DFT results

## Ir1 Rh1 Si4 Y2 (Amm2, #38)
DFT (r2SCAN) results
R at λ = 450 nm: 42 %
R at λ = 550 nm: 50 %
R at λ = 633 nm: 53 %
R at λ = 650 nm: 53 %

## Ge2 Hf1 Ta1 V2 (P4mm, #99)
DFT (r2SCAN) results
R at λ = 450 nm: 52 %
R at λ = 550 nm: 54 %
R at λ = 633 nm: 54 %
R at λ = 650 nm: 54 %

## Fe2 In1 Ti3 (P4/mmm, #123)
DFT (r2SCAN) results
R at λ = 450 nm: 47 %
R at λ = 550 nm: 52 %
R at λ = 633 nm: 55 %
R at λ = 650 nm: 56 %

## Ni5 Zn4 (I4/mmm, #139)
DFT (r2SCAN) results
R at λ = 450 nm: 52 %
R at λ = 550 nm: 59 %
R at λ = 633 nm: 67 %
R at λ = 650 nm: 68 %

## Au5 Y1 (F4̄3m, #216)
DFT (r2SCAN) results
R at λ = 450 nm: 60 %
R at λ = 550 nm: 56 %
R at λ = 633 nm: 55 %
R at λ = 650 nm: 56 %

## Al4 Pt3 Rh1 (R3, #146)
DFT (r2SCAN) results
R at λ = 450 nm: 40 %
R at λ = 550 nm: 47 %
R at λ = 633 nm: 51 %
R at λ = 650 nm: 51 %

## Cu3 In1 (I4/mmm, #139)
DFT (r2SCAN) results
R at λ = 450 nm: 55 %
R at λ = 550 nm: 53 %
R at λ = 633 nm: 70 %
R at λ = 650 nm: 75 %

## Ca3Au2Ga (P4/mmm)
DFT (r2SCAN) results
R at λ = 450 nm: 46 %
R at λ = 550 nm: 49 %
R at λ = 633 nm: 69 %
R at λ = 650 nm: 73 %

## Ag2 Sc2 Y1 (Cmcm, #63)
DFT (r2SCAN) results
R at λ = 450 nm: 44 %
R at λ = 550 nm: 45 %
R at λ = 633 nm: 50 %
R at λ = 650 nm: 51 %

## Ge2 La2 Pd3 (C2/m, #12)
DFT (r2SCAN) results
R at λ = 450 nm: 49 %
R at λ = 550 nm: 47 %
R at λ = 633 nm: 51 %
R at λ = 650 nm: 52 %

## CrB-type SrSi (Cmcm)
DFT (r2SCAN) results
R at λ = 450 nm: 37 %
R at λ = 550 nm: 41 %
R at λ = 633 nm: 35 %
R at λ = 650 nm: 34 %

## SrPdScSe3 (Cmcm)
DFT (r2SCAN) results
R at λ = 450 nm: 28 %
R at λ = 550 nm: 35 %
R at λ = 633 nm: 29 %
R at λ = 650 nm: 28 %